Within r²SCAN+SOC, Mn2AlIn (P4/mmm) is found to have a density of states within about 0.4 eV of the Fermi energy of 0.580 states/eV per atom, a largest local spin magnetic moment μ_spin of 3.537 μ_B and a maximum magnitude of the site-projected orbital moment of 0.010 μ_B.
Within r²SCAN+SOC, LaInSiGe (P3m1) is found to have a density of states within about 0.4 eV of the Fermi energy of 0.346 states/eV per atom.
FeCo2PtB2 (Fmm2) was studied in HSE06 hybrid DFT, where its density of states within about 0.4 eV of the Fermi energy equals 0.235 states/eV per atom, its spin polarisation of the electronic states near the Fermi level equals -17.27 % and its largest local spin magnetic moment μ_spin equals 3.067 μ_B.
Ti4PtCu (Cmmm) was studied in optB86b-vdW, where its density of states within about 0.4 eV of the Fermi energy equals 0.859 states/eV per atom.
Sc4Ti4SiGe3 (I4mm) was studied in DFT (PBEsol), where its density of states within about 0.4 eV of the Fermi energy equals 0.897 states/eV per atom, its Γ-point frequency of the computational cell's topmost phonon branch equals 327.3 cm⁻¹ and its excess enthalpy over a mechanical mixture of P4/nmm ScTiSi and P4/nmm ScTiGe equals -0.111 meV atom⁻¹.
Within DFT (PBEsol), FeCu2Pt (P4/mmm) is found to have a density of states within about 0.4 eV of the Fermi energy of 0.883 states/eV per atom, a spin polarisation of the electronic states near the Fermi level of -69.57 %, a Γ-point frequency of the computational cell's topmost phonon branch of 260.8 cm⁻¹ and a largest local spin magnetic moment μ_spin of 2.984 μ_B.
SnGe8Pb3 (Pmm2) was studied in r²SCAN+SOC, where its density of states within about 0.4 eV of the Fermi energy equals 0.144 states/eV per atom.
Within DFT (PBEsol), Sr4Sc4In3Ga (I4mm) (under uniaxial strain of -2% in the [110] direction) is found to have a density of states within about 0.4 eV of the Fermi energy of 0.803 states/eV per atom, an elastic strain energy of 1.760 meV atom⁻¹ and a uniaxial normal stress (compression negative) of -0.774 GPa.
BaIr2Cu (Cm) was studied in r2SCAN meta-GGA, where its density of states within about 0.4 eV of the Fermi energy equals 0.812 states/eV per atom.
Rh4Ni (C2/m) was studied in v2-sregTM, where its density of states within about 0.4 eV of the Fermi energy equals 1.376 states/eV per atom, its spin polarisation of the electronic states near the Fermi level equals -7.61 % and its largest local spin magnetic moment μ_spin equals 0.639 μ_B.
YSn3As4 (Pm-3m) was studied in DFT (PBEsol) (remark: doubtful), where its density of states within about 0.4 eV of the Fermi energy equals 0.327 states/eV per atom.
Within DFT (PBEsol), In3Al4P4Bi3 (R3m) is found to have a density of states within about 0.4 eV of the Fermi energy of 0.330 states/eV per atom.